At the HSE level, a Co(Cu) center in chalcopyrite copper gallium telluride (1 in 8) shows a calculated occupied-unoccupied gap of 0.816 eV, a net spin magnetic moment per cell of 2 Bohr magnetons and a maximum local spin moment of 1.890 Bohr magnetons.
At the HSE level, a V(Mg) (q = 0) center (next to 1 Se and 3 Te) in rhombohedral Zn3Mg2Se4Te (R3m) (40-atom cell) shows a calculated occupied-unoccupied gap of 0.000 eV.
At the LDA level, a V(Ge) (q = 0) center (site 5 of 5) in trigonal SnGe11 (P31m) (36-atom cell) shows a calculated occupied-unoccupied gap of 0.000 eV.
According to ωB97X, an As(S) center (site 5 of 8) in trigonal Zn3Cd4MgS8 (P3m1) (1 in 24) has a calculated occupied-unoccupied gap of 0.000 eV.
At the HSE level, Rb substituting for Ba in BaAuSb (P63/mmc) (1 in 8) shows a calculated occupied-unoccupied gap of 0.000 eV.
At the r2SCAN0 level, a Sb(Po) center in cubic polonium dioxide (Fm-3m) (1 in 16) shows a calculated occupied-unoccupied gap of 1.938 eV, a net spin magnetic moment per cell of 1 Bohr magnetons and a maximum local spin moment of 0.261 Bohr magnetons.
At the r²SCAN level, Rh substituting for Pd in Ca2PdH4 (I4/mmm) (1 in 5) shows a calculated occupied-unoccupied gap of 0.000 eV.
According to GGA-PBEsol, a 2D sheet of titanium disulfide has a calculated occupied-unoccupied gap of 0.000 eV.
According to PBEsol+D3(BJ), a S(i) (q = 0) center in trigonal Sn5S6Se4 (P-3m1) (45-atom cell) has a calculated occupied-unoccupied gap of 0.184 eV.
According to HSE, Sb substituting for Co in CuCoSnS4 (Imma) (1 in 4) (remark: doubtful: the moment doesn't fit the electron count, so bands are partly filled on this k-mesh) has a calculated occupied-unoccupied gap of 0.000 eV, a net spin magnetic moment per cell of 0.500 Bohr magnetons and a maximum local spin moment of 0.818 Bohr magnetons.
According to GGA-PBEsol, an In(Cd) center in tetragonal HgCd2S2Te (I-4m2) (1 in 10) has a calculated occupied-unoccupied gap of 0.000 eV.
At the GGA-PBEsol level, a Rh(Ge) center (site 2 of 2) in germanium-III (1 in 24) shows a calculated occupied-unoccupied gap of 0.000 eV.
At the HSE level, Si substituting for As (site 1 of 3) in In5Ga3As3Sb5 (Cm) (1 in 6) shows a calculated occupied-unoccupied gap of 0.000 eV.
At the SCAN+rVV10 level, an I(S) center (site 1 of 4) in triclinic AsTeS2 (P1) (12.5% I) shows a calculated occupied-unoccupied gap of 0.000 eV.
At the GGA-PBEsol level, an As(O) center (2-fold site) in monoclinic InSeO3F (P2_1/m) (1 in 12) shows a calculated occupied-unoccupied gap of 0.670 eV.
At the BEEF-vdW level, Zr2Co12Si7 (P-6) shows a calculated occupied-unoccupied gap of 0.000 eV.
According to r²SCAN, orthorhombic Ga2In3As3Sb2 (F222) has a calculated occupied-unoccupied gap of 0.000 eV.
At the LDA level, a Cs(i) (q = 0) center in orthorhombic TiCs2Sb2 (Ibam) (30-atom cell) shows a calculated occupied-unoccupied gap of 0.000 eV.
According to HSE, a V(Ge) (q = 0) center (site 6 of 8) in triclinic Sn7SiGe8 (P1) (32-atom cell) has a calculated occupied-unoccupied gap of 0.000 eV.
According to GGA-PBEsol, CoSi31 (R3) (close pair) (remark: doubtful: the moment doesn't fit the electron count, so bands are partly filled on this k-mesh) has a calculated occupied-unoccupied gap of 0.000 eV.
According to HSE, Ru substituting for Ga in InGaS3 (P61) (1 in 6) has a calculated occupied-unoccupied gap of 0.000 eV.
According to r²SCAN, a Cd(In) center (site 1 of 7) in triclinic In7As2Sb5 (P1) (1 in 14) has a calculated occupied-unoccupied gap of 0.000 eV.
According to r²SCAN, an In(i) (q = 0) center in monoclinic Ga2In5P3Sb4 (Cm) (42-atom cell) has a calculated occupied-unoccupied gap of 0.000 eV.
At the GFN1-xTB (tight binding) level, a Sn(Si) center (site 3 of 3) in orthorhombic SiGe (Pmma) (1 in 24) shows a calculated occupied-unoccupied gap of 0.175 eV.
According to HSE, triclinic In6N2PAs3 (P1) has a calculated occupied-unoccupied gap of 0.196 eV.
According to HSE, an In(As) (q = 0) center (site 3 of 3) in orthorhombic GaInAsSb (Pmm2) (24-atom cell) has a calculated occupied-unoccupied gap of 0.000 eV.
According to LDA, triclinic Sn6Rh6SbS5 (P-1) (middle pair) has a calculated occupied-unoccupied gap of 0.000 eV.
According to GGA-PBEsol, Al substituting for In (site 2 of 3) in In5GaN6 (P2) (1 in 10) (remark: doubtful: it relaxed to a cell whose proportions differ from the given one's by over 8%) has a calculated occupied-unoccupied gap of 0.000 eV.
At the HSE level, triclinic Ni3PdTiZr2As4 (P1) shows a calculated occupied-unoccupied gap of 0.000 eV.
At the HSE level, a Ta(Sn) center in rocksalt tin selenide (Fm-3m) (1 in 16) (remark: doubtful: the moment doesn't fit the electron count, so bands are partly filled on this k-mesh) shows a calculated occupied-unoccupied gap of 0.000 eV, a net spin magnetic moment per cell of 2 Bohr magnetons and a maximum local spin moment of 1.389 Bohr magnetons.
According to DSH, Te substituting for Al in Al2O3 (Pbcn) (12.5% Te) has a calculated occupied-unoccupied gap of 2.546 eV, a net spin magnetic moment per cell of 1 Bohr magnetons and a maximum local spin moment of 0.669 Bohr magnetons.
At the LDA level, a Se(C) center (site 1 of 7) in 21R-silicon carbide (R3m) (14.3% Se) shows a calculated occupied-unoccupied gap of 0.000 eV.